With r²SCAN-D4/SMD//B3LYP-D4, we obtain for the aqueous cleavage of the Si-C bond of Si(OH)3-CH2OH (a cluster model of a low-k film, as made or after a plasma) by HF (3 further explicit waters, etchant at 1 mol/L, associative path) (remark: this method missed its lab check) a ΔG‡ at 25 °C (maximum rise in G from the reactants or any prior minimum) of 131.5 kJ mol⁻¹ and a per-bond log10 TST rate (rate in s⁻¹) for 1 M etchant at T = 25 °C of -10.2.
With PBE0-D3(BJ)/SMD//B3LYP-D4, we obtain for aqueous Ga-As scission with HCl as the etching species (GaCl2(H2O)-AsH2 cluster for GaAs) (3 additional explicit water molecules, 1 M pre-associated etchant, alternative to the lowest pathway found, incoming group binds to the metal first) (remark: this method missed its lab check; the vibrations don't confirm a saddle; the metal has fewer neighbors than in many solids, so may react far more easily than its film; the metal may hold too few waters; ωB97M-V's barriers on metals are below measured ones) a ΔG‡ at 25 °C (maximum rise in G from the reactants or any prior minimum) of 28.7 kJ mol⁻¹.
Calculations on the aqueous Si-Si cleavage reaction between HF and the Si(SiH3)F2-SiH3 cluster model of silicon (6 added explicit waters, c(etchant) = 1 mol/L, along the associative path) with ωB97M-V/SMD//B3LYP-D4 (remark: this method missed its lab check; B3LYP-D4 and ωB97M-V disagree, so the saddle may be misplaced) yield a ΔG‡ at 25 °C (maximum rise in G from the reactants or any prior minimum) of 73.7 kJ mol⁻¹, a per-bond log10 TST rate (rate in s⁻¹) for 1 M etchant at T = 25 °C of -0.1 and a base-10 logarithm of the second-order rate constant per bond in L/(mol·s) from the Eyring equation at 25 °C and infinite dilution of -0.1.
With r²SCAN-D4/SMD//B3LYP-D4, we obtain for Si-N bond scission by aqueous H3PO4 in SiF3-NH2 (a model cluster for Si3N4) (3 added explicit waters, c(etchant) = 1 mol/L, along the associative path) (remark: this method missed its lab check; another path, with a much lower barrier, may be taken instead; ωB97M-V's Si-N barriers are far below those from measured etch rates) a ΔG‡ at 25 °C (maximum rise in G from the reactants or any prior minimum) of 65.6 kJ mol⁻¹ and a per-bond log10 TST rate (rate in s⁻¹) for 1 M etchant at T = 25 °C of 1.3.